When the reaction H2O(g) → OH* + H* (dissociative adsorption) at the two atoms of one dimer (bare Si and bare Si) on otherwise H-terminated Si(001)-(2×1) (A = 2.36 nm² per surface cell) is calculated with transition-state theory on r2SCAN+rVV10 (remark: this method missed its lab check on barriers), the log10 of the reaction rate per free site in s⁻¹ from the gas at 1 Torr and 1000 °C is 4.8, the log10(k/s⁻¹) from the adsorbed state at 400 °C is 11.9, the log10(k/s⁻¹) from the adsorbed state at 600 °C is 12.0, the log10(k/s⁻¹) from the adsorbed state at 800 °C is 12.1 and the log10(k/s⁻¹) from the adsorbed state at 1000 °C is 12.2.
When the reaction SnH4(g) + H* → SnH3* + H2(g) (exchange with a surface group; the two bonds swap partners) at a surface Ge atom on H-terminated Ge(110) (A = 1.36 nm² per surface cell) is calculated with transition-state theory on ωB97M-V//r2SCAN+rVV10 with a CCSD(T) cluster correction (remark: not checked against measurements), the log10 of the reaction rate per free site in s⁻¹ from the gas at 1 Torr and 300 °C is -14.2, the log10 of the reaction rate per free site in s⁻¹ from the gas at 1 Torr and 400 °C is -11.6, the log10 of the reaction rate per free site in s⁻¹ from the gas at 1 Torr and 500 °C is -9.6, the log10(k/s⁻¹) from the adsorbed state at 300 °C is -6.5, the log10(k/s⁻¹) from the adsorbed state at 400 °C is -3.7 and the log10(k/s⁻¹) from the adsorbed state at 500 °C is -1.6.
When the reaction N-H* + SiCl4 → N-SiCl3* + HCl (first ligand exchange) on (101)-oriented alpha-cristobalite SiO$_{2}$ with a surface concentration of 4.9 NH$_{2}$/nm2 (in-plane supercell area of 1.63 nm²) is calculated with transition-state theory on HSE06-D3(BJ)//r2SCAN+rVV10 (remark: r2SCAN+rVV10 missed its lab check on barriers; the surface is metastable, as it has a lower form), the log10 of the reaction rate per free site (s⁻¹) from the gas phase at 1 Torr and 100 °C is 3.2, the log10 of the reaction rate per free site (s⁻¹) from the gas phase at 1 Torr and 200 °C is 2.7, the log10 of the reaction rate per free site (s⁻¹) from the gas phase at 1 Torr and 300 °C is 2.3, the log10 of the reaction rate per free site (s⁻¹) from the gas phase at 1 Torr and 400 °C is 2.1, the log10(k/s⁻¹) from the adsorbed state at 100 °C is 9.4 and the log10(k/s⁻¹) from the adsorbed state at 200 °C is 10.2.
When the etch step NF3(g) → 2 F (each on 1 Zr) + F (on 2 Zr) + N (on 1 O), which forms NO, where the NO is held as a cation (NF3 breaking its N-F bond) on clean monoclinic ZrO$_{2}$($\bar{1}$11) surface (surface area of 1.33 nm² per cell) is calculated with transition-state theory on rev-vdW-DF2//r2SCAN+rVV10 (remark: not checked against measurements), the log10 of the reaction rate per free site (s⁻¹) from the gas at 1 Torr and 25 °C is 3.5, the log10 of the reaction rate per free site (s⁻¹) from the gas at 1 Torr and 250 °C is 2.7, the log10 of the reaction rate per free site (s⁻¹) from the gas at 1 Torr and 600 °C is 2.5, the log10(k/s⁻¹) from the adsorbed state at 25 °C is 9.9, the log10(k/s⁻¹) from the adsorbed state at 250 °C is 10.9 and the log10(k/s⁻¹) from the adsorbed state at 600 °C is 11.5.
We ran transition-state theory on HSE06-D3(BJ)//r2SCAN+rVV10 on the reaction SiHCl3(g) → SiHCl2* + Cl* (dissociative adsorption) at the two atoms of one dimer (bare Si and bare Si) on Si(001) 2×1 surface, H-terminated away from the reaction site, with one Sn atom in the nearest top-layer site of the same kind not bonded to the reaction site (A = 2.36 nm² per surface cell) (remark: r2SCAN+rVV10 missed its lab check on barriers) and found that its log10 of the reaction rate per free site in s⁻¹ from the gas at 1 Torr and 400 °C is 3.7, its log10 of the reaction rate per free site in s⁻¹ from the gas at 1 Torr and 600 °C is 3.2, its log10 of the reaction rate per free site in s⁻¹ from the gas at 1 Torr and 800 °C is 2.9, its log10 of the reaction rate per free site in s⁻¹ from the gas at 1 Torr and 1000 °C is 2.7, its log10(k/s⁻¹) from the adsorbed state at 400 °C is 10.9 and its log10(k/s⁻¹) from the adsorbed state at 600 °C is 11.1.
When the reaction SiH3(g) + H* → SiH4(g) (abstraction by a radical) at a surface Si atom at a step's edge on H-covered 4H-SiC(000-1) with bilayer steps (2.62 nm² cell) is calculated with transition-state theory on RPBE//r2SCAN+rVV10 (remark: r2SCAN+rVV10 missed its lab check on barriers; a barrierless path may exist), the log10 of the reaction rate per free site in s⁻¹ from the gas at 1 Torr and 1100 °C is 3.9, the log10 of the reaction rate per free site in s⁻¹ from the gas at 1 Torr and 1350 °C is 4.1 and the log10 of the reaction rate per free site in s⁻¹ from the gas at 1 Torr and 1600 °C is 4.3.
When the etch step (*Ge)2SiF2 + HF(g) → (*Ge)SiF3 + *GeH (HF breaking the Si-Ge back bond; once the site has reacted with 1 HF) on Si0.5Ge0.5(100)-(2×1), with one H on each dimer atom (at a site where one Si atom starts bonded to F at 1.60, F at 1.60, Ge at 2.37, Ge at 2.37 Å, 1.22 nm² cell) is calculated with transition-state theory on HSE06-D3(BJ)//r2SCAN+rVV10 (remark: r2SCAN+rVV10 missed its lab check on barriers; a lower path may exist; one random arrangement of the alloy), the log10 of the reaction rate per free site (s⁻¹) from the gas at 1 Torr and 25 °C is -18.1, the log10 of the reaction rate per free site (s⁻¹) from the gas at 1 Torr and 250 °C is -9.1, the log10 of the reaction rate per free site (s⁻¹) from the gas at 1 Torr and 600 °C is -4.2, the log10(k/s⁻¹) from the adsorbed state at 25 °C is -12.2 and the log10(k/s⁻¹) from the adsorbed state at 250 °C is -1.8.
We ran transition-state theory on HSE06-D3(BJ)//r2SCAN+rVV10 on the reaction N-HfCl(NH2)2* + NH3 → N-Hf(NH2)3* + HCl (co-reactant's ligand exchange; following N-H* + HfCl4 → N-HfCl3* + HCl and then N-HfCl3* + NH3 → N-HfCl2(NH2)* + HCl and then N-HfCl2(NH2)* + NH3 → N-HfCl(NH2)2* + HCl; the grafted Hf is bonded to one N and three NH2 of the surface) on β-Si$_{3}$N$_{4}$(0001) terminated with 6.0 NH$_{2}$ and 6.0 NH groups per nm² (A = 1.50 nm² per surface cell) (remark: r2SCAN+rVV10 missed its lab check on barriers; the products lie above the transition state) and found that its log10 of the reaction rate per free site in s⁻¹ from the gas at 1 Torr and 100 °C is -4.5, its log10 of the reaction rate per free site in s⁻¹ from the gas at 1 Torr and 200 °C is -3.1, its log10 of the reaction rate per free site in s⁻¹ from the gas at 1 Torr and 300 °C is -2.1, its log10 of the reaction rate per free site in s⁻¹ from the gas at 1 Torr and 400 °C is -1.4, its log10(k/s⁻¹) from the adsorbed state at 100 °C is -0.5 and its log10(k/s⁻¹) from the adsorbed state at 200 °C is 2.1.
When the etch step Cl2(g) → Cl (held as an anion, near the surface but with no covalent bond to it) + Cl (on 1 S) (Cl2 breaking its Cl-Cl bond) on monolayer WS2 (surface area of 1.39 nm² per cell) is calculated with transition-state theory on HSE06-D3(BJ)//r2SCAN+rVV10 (remark: not checked against measurements), the log10 of the reaction rate per free site (s⁻¹) from the gas at 1 Torr and 25 °C is -20.7, the log10 of the reaction rate per free site (s⁻¹) from the gas at 1 Torr and 250 °C is -10.6, the log10 of the reaction rate per free site (s⁻¹) from the gas at 1 Torr and 600 °C is -5.2, the log10(k/s⁻¹) from the adsorbed state at 25 °C is -15.6, the log10(k/s⁻¹) from the adsorbed state at 250 °C is -3.6 and the log10(k/s⁻¹) from the adsorbed state at 600 °C is 2.7.